Calculated properties

[DFT-r2SCAN] added fluorine atom in amorphous Ta4N5, in one cell, at the most stable site, with nearby atoms Ta 2.08, Ta 2.27, Ta 2.30 Å away (remark: a most stable site has a host atom moved to another place, and a lower one may have been missed; a learned potential made the glass): lowest of the three F vibrational frequencies with host atoms fixed = 259 cm^-1, intermediate of the three vibrational eigenfrequencies of the F atom in a static host = 334 cm^-1, ν_max of the three F modes (host fixed) = 444 cm^-1
[DFT-r2SCAN] added fluorine atom in amorphous Ti35Si22N43, in one cell, at the highest saddle of the easiest endless path, with nearby atoms Ti 1.99, Ti 2.00, Si 2.40 Å away (remark: a learned potential made the glass; no mode is imaginary here, as the unstable one also moves the host): lowest of the three F vibrational frequencies with host atoms fixed = 16 cm^-1, intermediate of the three vibrational eigenfrequencies of the F atom in a static host = 211 cm^-1, ν_max of the three F modes (host fixed) = 436 cm^-1